DFT results

r2SCAN+rVV10 run on clean Cu(111), HfI4 adsorbed on a full inhibitor layer of 3-hexyne (bound by hexyne → C6H9* + ½ H2; 2.7 per nm²), less one molecule per cell,, A = 1.48 nm² per cell (remark: the inhibitors move aside, over an unknown barrier) finished: minimum Hf(molecule)–Cu(surface) distance = 2.75 Å, nearest-neighbor distance from the molecule's Hf to inhibitor C = 2.26 Å, elevation of the precursor's Hf above the highest non-hydrogen atom of the undisturbed layer = -1.1 Å, total Bader charge of the adsorbed molecule = 0.10 e